Compound & Space group & System & Functional & Remark & Result \\
\hline
monoclinic hafnium oxide & - & H_{i}–Sc_{Hf} pair & HSE06 hybrid DFT & shallow levels aren't counted & highest stable charge 1 e; lowest stable charge -2 e \\
bixbyite indium oxide & - & Zr_{In}–Mg_{In} pair & HSE06 hybrid DFT & shallow levels aren't counted & highest stable charge 1 e; lowest stable charge 0 e \\
w-aluminum nitride & - & Vac_{Al}–Ga_{Al} pair & HSE06 hybrid DFT & Ga_Al–v_Al can rearrange into a lower defect; shallow levels aren't counted & highest stable charge 1 e; lowest stable charge -3 e \\
zincite (zinc oxide) & - & Ga_{Zn}–Cu_{Zn} pair & HSE06 hybrid DFT & shallow levels aren't counted & highest stable charge 1 e; lowest stable charge 0 e \\
diamond cubic silicon & Fd-3m & Se_{Si}–Bi_{Si} pair & HSE06 hybrid DFT & shallow levels aren't counted & highest stable charge 1 e; lowest stable charge 0 e \\
beta-silicon nitride & - & Ge_{Si}–C_{Si} pair & HSE06 hybrid DFT & shallow levels aren't counted & highest stable charge 1 e \\
cubic yttrium oxide & - & Zr_{Y}–F_{O} pair & HSE06 hybrid DFT & shallow levels aren't counted & highest stable charge 2 e; lowest stable charge -2 e \\
InGaZnO4 & P2/m & Al on Zn's site next to a vacancy of Zn, an ordered alloy & HSE06 hybrid DFT & the host may rearrange around Al_Zn–v_Zn(+2); a lower state of Al_Zn–v_Zn(+2) may be missing; shallow levels aren't counted & highest stable charge 2 e \\
theta-Al2O3 & C2/m & interstitial H next to interstitial H & HSE06 hybrid DFT & shallow levels aren't counted & highest stable charge 2 e; lowest stable charge -2 e \\
2H-tungsten diselenide & - & Mo_{W}–Cl_{Se} pair & HSE06 hybrid DFT & shallow levels aren't counted & highest stable charge 1 e; lowest stable charge 0 e \\
wurtzite gallium nitride & P63mc & Li_{Ga}–C_{Ga} pair & HSE06 hybrid DFT & the host may rearrange around C_Ga–Li_Ga(+2); shallow levels aren't counted & highest stable charge 2 e \\
germanium-I & - & C_{Ge}–Bi_{Ge} pair & HSE06 hybrid DFT & shallow levels aren't counted & highest stable charge 1 e; lowest stable charge -1 e \\
HfZrO4 (HZO) & Pc & La_{Zr}–La_{Hf} pair, ordered alloy structure & HSE06 hybrid DFT & the host may rearrange around La_Hf–La_Zr(+2); shallow levels aren't counted & highest stable charge 2 e \\
bixbyite scandium oxide & - & Si_{Sc}–Si_{Sc} pair & HSE06 hybrid DFT & the host may rearrange around Si_Sc–Si_Sc(+4); shallow levels aren't counted & highest stable charge 4 e \\
B1 magnesium oxide & - & H_{i}–H_{i} pair & HSE06 hybrid DFT & shallow levels aren't counted & highest stable charge 2 e; lowest stable charge -2 e \\
4H-SiC & P63mc & B on C's site next to Sc on Si's site & HSE06 hybrid DFT & B_C–Sc_Si(+3) can rearrange into a lower defect; B_C–Sc_Si(+3) has rearranged away from the named sites; B_C–Sc_Si can rearrange into a lower defect; shallow levels aren't counted & highest stable charge 3 e \\